Simulation summary

Crystal  Functional  Remark  Result
HfB₂(112̄0) [P6/mmm] grown on SrMg₂As₂(101̄1) [P3̄m1]  r²SCAN+rVV10  this method failed a lab check: work of separation  work of separation per unit area 1.56 J/m²
Fm-3m TiN(100) on F-43m ScPdSb(100)  r²SCAN+rVV10  this method failed a lab check: work of separation  work of separation per unit area 1.08 J/m²
Pr(0001) [P6₃/mmc] grown on La(0001) [P6₃/mmc]  r²SCAN+rVV10  -  work of separation per unit area 1.72 J/m²; shortest interatomic distance across the interface 3.67 Å; work function difference (film minus the substrate) -0.0204 eV
ZnV₂O₆(001) [C2/m] grown on PdSe(100) [P4₂/mbc]  r²SCAN+rVV10  -  work of separation per unit area 0.280 J/m²; shortest interatomic distance across the interface 2.01 Å; interface dipole Δ 1.22 eV
Bi₂Te₂S(0001) [R3̄m] grown on NaLuS₂(0001) [R3̄m]  r²SCAN+rVV10  -  work of separation per unit area 0.335 J/m²; shortest interatomic distance across the interface 3.27 Å; interface dipole Δ 1.73 eV
YNi₂(110) [Fd3̄m] grown on NbSe₃(001) [P2₁/m]  r²SCAN+rVV10  -  work of separation per unit area 2.37 J/m²; shortest interatomic distance across the interface 2.25 Å
Pt(111) [Fm3̄m] grown on PrHg(111) [Pm3̄m]  r²SCAN+rVV10  -  work of separation per unit area 3.67 J/m²; shortest interatomic distance across the interface 2.79 Å; work function difference (film minus the substrate) 3.13 eV
P4/nmm PbClF(001) on F-43m GaAs(100)  r²SCAN+rVV10  -  work of separation per unit area 0.495 J/m²; shortest interatomic distance across the interface 2.81 Å; interface dipole Δ -0.179 eV
InGaZnO₄(112̄0) [R3m] grown on Te(101̄0) [P3₁21]  r²SCAN+rVV10  -  work of separation per unit area 0.487 J/m²; shortest interatomic distance across the interface 2.06 Å; interface dipole Δ 0.282 eV
ZrW₂(110) [Fd3̄m] grown on CdZnTe₂(100) [P4̄m2] [zincblende (110)]  r²SCAN+rVV10  this method failed a lab check: work of separation  work of separation per unit area 2.42 J/m²
Immm Nb3B4(001) on Fm-3m Rh(111)  r²SCAN+rVV10  -  work of separation per unit area 5.34 J/m²; shortest interatomic distance across the interface 2.51 Å; work function difference (film minus the substrate) -1.14 eV
Bi₂O₂Se(103) [I4/mmm] grown on BaTiO₃(112̄0) [R3m]  r²SCAN+rVV10  -  work of separation per unit area 1.17 J/m²; shortest interatomic distance across the interface 1.85 Å; interface dipole Δ 0.182 eV